Simulation summary

intermediate in the aqueous cleavage of the Si-C bond of SiF3-CH2Si(OH)3 (a cluster model of SiC or SiCO) by acid hydrolysis with H3O⁺, 3 further explicit waters, etchant at 1 mol/L, associative path; at this point: adduct / ωB97M-V/SMD//B3LYP-D4 / Wiberg bond index (WBI) for the Si-C bond to the departing group 0.74 / central Si atomic charge (IAO) 1.93 e / IAO-derived partial atomic charge on the C being displaced -1.19 e / Wiberg bond order of the new Si–O bond 0.66
intermediate in the aqueous oxidation of the Si-C bond of Si(OH)2F-CH2SiH3 (a cluster model of SiC or SiCO) by H2O2, 3 further explicit waters, etchant at 1 mol/L, multistep oxidation; at this point: adduct / ωB97M-V/SMD//B3LYP-D4 / Wiberg bond index (WBI) for the Si-C bond to the departing group 0.75 / central Si atomic charge (IAO) 1.82 e / IAO-derived partial atomic charge on the C being displaced -1.12 e